Simulation summary

crystal & case & theory & remark & quadrupole coupling constant e²qQ/h for ⁵¹V [MHz] \\
\hline
cubic indium oxide & vanadium substituting for In, charge +1, spin 1/2, on the In site with 6 O at a mean 2.19 Å, about C2 symmetry, nucleus: V with 6 O at 1.88 to 2.19 Å, part of the defect and with the most spin & r2SCAN on HSE06 geometries & not checked against measurements & -4.20 \\
B1 magnesium oxide & vanadium substituting for Mg, charge +2, spin 1/2, about D4h symmetry, nucleus: V with 6 O at 1.90 to 1.99 Å, part of the defect and with the most spin & PBEsol on HSE06 geometries & not checked against measurements & -5.31 \\